First-principles data

amorphous SiO2 with 4.1 OH per nm², (cyclopentadienyl)tris(dimethylamido)hafnium adsorbed on a full inhibitor layer of acetic acid (bound by AcOH + OH* → C2H3O2* + H2O; 3.4 per nm²), 1.45 nm² cell by rev-vdW-DF2//r2SCAN+rVV10 (remark: not checked against measurements; one patch of a glass that a learned potential made; the slab has a lower form) → molecular adsorption energy, E(surface + molecule) − E(surface) − E(molecule) -0.70 eV
amorphous Si₃N₄ with 4.3×10¹⁴ cm⁻² NH₂ and 4.3×10¹⁴ cm⁻² NH, isopropanol adsorbed, 1.16 nm² periodic slab model by ωB97M-V//r2SCAN+rVV10 (remark: not checked against measurements; one patch of a glass that a learned potential made; the slab has a lower form) → molecular adsorption energy, E(surface + molecule) − E(surface) − E(molecule) -0.89 eV
bare Ru(0001) surface, tetrakis(tert-butoxo)hafnium adsorbed on a full inhibitor layer of acetic acid (bound by AcOH → C2H3O2* + ½ H2; 7.6 per nm²), 1.57 nm² periodic slab model by rev-vdW-DF2//r2SCAN+rVV10 (remark: not checked against measurements) → molecular adsorption energy, E(surface + molecule) − E(surface) − E(molecule) -0.63 eV
bare W(110), Mo(CO)6 adsorbed on a full inhibitor layer of butylphosphonic acid (bound by BuPO3H2 → PC4H10O3* + ½ H2; 5.4 per nm²), less one molecule per cell,, 1.48 nm² cell by optB88-vdW//r2SCAN+rVV10 (remark: not checked against measurements; the reference layer relaxed to a lower form) → molecular adsorption energy, E(surface + molecule) − E(surface) − E(molecule) -0.71 eV